DFT results

At the HSE06 + SOC level, In0.625Ga0.375As/AlAs0.4375Sb0.5625 on InP(001) shows an electron barrier from the first layer into the second of 0.974 eV, a hole barrier from the first layer into the second of -0.030 eV, a calculated first layer's gap of 0.536 eV and a calculated second layer's gap of 1.480 eV.
At the HSE06 + SOC level, a SiGe (Ge content 87.5%)/SiSn (Sn content 12.5%) heterostructure on Si0.75Ge0.25(001) shows an electron barrier from the first layer into the second of -0.361 eV, a hole barrier from the first layer into the second of 0.428 eV, a calculated first layer's gap of 0.654 eV and a calculated second layer's gap of 0.721 eV.
According to HSE06 + SOC, an InGaAs (In content 75%)/AlSb heterostructure on In0.875Al0.125As(001) has an electron barrier from the first layer into the second of 1.264 eV, a hole barrier from the first layer into the second of -0.259 eV, a calculated first layer's gap of 0.330 eV and a calculated second layer's gap of 1.334 eV.
At the HSE06 + SOC level, an AlAs/AlAsP (P content 62.5%) heterostructure on GaAs(001) shows an electron barrier from the first layer into the second of -0.279 eV, a hole barrier from the first layer into the second of 0.203 eV, a calculated first layer's gap of 1.971 eV and a calculated second layer's gap of 1.895 eV.
At the HSE06 + SOC level, an InAsP (P content 93.75%)/InGaAs (In content 56.25%) heterostructure on InP(110) shows an electron barrier from the first layer into the second of -0.299 eV, a hole barrier from the first layer into the second of -0.406 eV, a calculated first layer's gap of 1.313 eV and a calculated second layer's gap of 0.608 eV.
At the a dielectric-dependent hybrid + SOC level, a Sr0.5Pb0.5Hf0.5Ti0.5O3/SrTiO3 heterostructure on SrTiO3(001) (remark: this method failed a lab check: barrier for electrons) shows an electron barrier from the first layer into the second of -0.709 eV.
At the HSE06 + SOC level, an AlAsSb (Sb content 31.25%)/In0.25Al0.5625Ga0.1875As heterostructure on InP(001) shows an electron barrier from the first layer into the second of -0.152 eV, a hole barrier from the first layer into the second of 0.115 eV, a calculated first layer's gap of 1.523 eV and a calculated second layer's gap of 1.487 eV.
According to HSE06 + SOC, a Zn0.625Cd0.125Mg0.25S0.4375Se0.5625/HgZnS (Hg content 50%) heterostructure on GaAs(001) has an electron barrier from the first layer into the second of -1.034 eV, a hole barrier from the first layer into the second of -0.097 eV, a calculated first layer's gap of 2.708 eV and a calculated second layer's gap of 1.577 eV.
According to HSE06 + SOC, a Ge/SiGe (Ge content 75%) heterostructure on Si0.25Ge0.75(110) has an electron barrier from the first layer into the second of 0.039 eV, a hole barrier from the first layer into the second of 0.258 eV, a calculated first layer's gap of 0.646 eV and a calculated second layer's gap of 0.943 eV.
According to a dielectric-dependent hybrid + SOC, a SrSnO3/BiAl0.25Sc0.75O3 heterostructure on PrScO3(001) (remark: this method failed a lab check: barrier for electrons) has an electron barrier from the first layer into the second of 0.279 eV.
At the HSE06 + SOC level, an In0.4375Al0.5625As0.375P0.625/GaAs heterostructure on GaAs(001) shows an electron barrier from the first layer into the second of -0.191 eV, a hole barrier from the first layer into the second of -0.523 eV, a calculated first layer's gap of 2.019 eV and a calculated second layer's gap of 1.304 eV.
At the HSE06 + SOC level, a MgSe/ZnSeTe (Te content 12.5%) heterostructure on InP(001) shows an electron barrier from the first layer into the second of -0.488 eV, a hole barrier from the first layer into the second of -1.168 eV, a calculated first layer's gap of 3.524 eV and a calculated second layer's gap of 1.868 eV.
According to HSE06 + SOC, a MgZnO (Mg content 37.5%)/MgZnO (Mg content 6.25%) heterostructure on In0.125Ga0.875N(0001) has an electron barrier from the first layer into the second of -0.455 eV, a calculated first layer's gap of 3.341 eV and a calculated second layer's gap of 2.605 eV.
At the HSE06 + SOC level, an InAlAs (In content 81.25%)/AlSb heterostructure on InAs(001) shows an electron barrier from the first layer into the second of 1.125 eV, a hole barrier from the first layer into the second of -0.294 eV, a calculated first layer's gap of 0.589 eV and a calculated second layer's gap of 1.419 eV.
At the HSE06 + SOC level, an AlSb/InAs heterostructure on Al0.875Ga0.125Sb(001) shows an electron barrier from the first layer into the second of -1.463 eV, a hole barrier from the first layer into the second of 0.117 eV, a calculated first layer's gap of 1.533 eV and a calculated second layer's gap of 0.187 eV. As measured, the interface of AlSb with InAs has a conduction band offset of 1.35 eV (AlSb's edge is the higher, 300 K). As measured, the interface of InAs with AlSb has a valence band offset of 0.11 eV (AlSb's edge is the higher, 300 K).
According to HSE06 + SOC, an AlGaP (Al content 87.5%)/AlAsP (P content 81.25%) heterostructure on Al0.4375Ga0.5625P(110) has an electron barrier from the first layer into the second of -0.079 eV, a hole barrier from the first layer into the second of -0.111 eV, a calculated first layer's gap of 2.218 eV and a calculated second layer's gap of 2.028 eV.
According to a dielectric-dependent hybrid + SOC, an AgSbO3/PbTiO3 heterostructure on AgSbO3(001) (remark: this method failed a lab check: barrier for electrons) has an electron barrier from the first layer into the second of 1.980 eV.
According to HSE06 + SOC, an AlGaSb (Al content 12.5%)/InAlAs (In content 81.25%) heterostructure on InAs(001) has an electron barrier from the first layer into the second of -0.766 eV, a hole barrier from the first layer into the second of 0.621 eV, a calculated first layer's gap of 0.733 eV and a calculated second layer's gap of 0.589 eV.
At the HSE06 + SOC level, a GaAsP (P content 25%)/AlAs heterostructure on GaAs(001) shows an electron barrier from the first layer into the second of -0.050 eV, a hole barrier from the first layer into the second of 0.515 eV, a calculated first layer's gap of 1.506 eV and a calculated second layer's gap of 1.971 eV.
According to HSE06 + SOC, In0.6875Al0.1875Ga0.125As/AlAs0.75Sb0.25 on InP(001) has an electron barrier from the first layer into the second of 0.599 eV, a hole barrier from the first layer into the second of 0.106 eV, a calculated first layer's gap of 0.794 eV and a calculated second layer's gap of 1.500 eV.
At the HSE06 + SOC level, a SiGe (Ge content 53.125%)/SiGe (Ge content 25%) heterostructure on Si0.5Ge0.5(001) shows an electron barrier from the first layer into the second of -0.269 eV, a hole barrier from the first layer into the second of 0.173 eV, a calculated first layer's gap of 0.965 eV and a calculated second layer's gap of 0.869 eV.
At the HSE06 + SOC level, GaAs/ZnS0.125Se0.5Te0.375 on GaAs(110) (remark: this method failed a lab check: barrier for electrons) shows an electron barrier from the first layer into the second of 0.331 eV.
At the HSE06 + SOC level, an AlAsP (P content 12.5%)/AlAsP (P content 62.5%) heterostructure on GaAs(110) shows an electron barrier from the first layer into the second of -0.152 eV, a hole barrier from the first layer into the second of 0.151 eV, a calculated first layer's gap of 1.987 eV and a calculated second layer's gap of 1.986 eV.
At the HSE06 + SOC level, an In0.125Al0.4375Ga0.4375N/InAlN (In content 18.75%) heterostructure on GaN(0001) shows an electron barrier from the first layer into the second of 0.204 eV and a calculated first layer's gap of 3.548 eV.